Calculated properties

| Formula | Space group | Theory | Highest mode slope [cm-1/GPa] | Highest mode Gruneisen parameter | Least Gruneisen parameter of modes from 50 cm-1 | Bulk modulus [GPa] |
|---|---|---|---|---|---|---|
| monoclinic ordered WSe₀.₅S₁.₅ | Pm | r²SCAN+rVV10 | 2.7 | 0.24 | 0.1 | 38 |